Computed values

Formula	Case	Method	Remark	Energy of adsorption (negative = exothermic) [eV]	Change in adsorbate binding energy from the clean surface (positive = weakened, negative = strengthened) [eV]
cyclo[C(CHCH3)CHCHCHCH] adsorbed on Ni-terminated δ-Ni2Si(100) (axes b < a < c) precovered with 15.3 Si per nm²	surface cell area 1.05 nm²	optB88-vdW//rev-vdW-DF2	the same calculation in rev-vdW-DF2 missed its lab check on clean surfaces	-2.01	0.56